DFT results

compound  system  functional  substitution energy [eV]
BC8 Si  substitutional arsenic dopant (As_Si), substituted fraction x = 1/64  GGA-PBEsol  0.30